Simulation summary

At the LDA level, the (11-20) ScGaN2 surface (R-3m) (4.7 Å thick layer) (remark: doubtful: it includes the strain energy of another functional's geometry) shows a γ_surf of 2.74 J m⁻².
At the GGA-PBE level, the (010) Ni2GeSi surface (P21/m) (5.1 Å thick layer) shows an average nearest-neighbor distance of 2.279 Å, a slab thickness between the outermost nuclei of 3.438 Å and a shortest interatomic distance of 2.248 Å.
At the LDA level, Ti2Pt2GeSi (R3m) shows a computed Eg^dir of 1.152 eV.
At the HSE level, the (100) ZrGeO4 surface (I-4m2) (5.7 Å thick layer) shows a computed electronic band gap of 4.31 eV.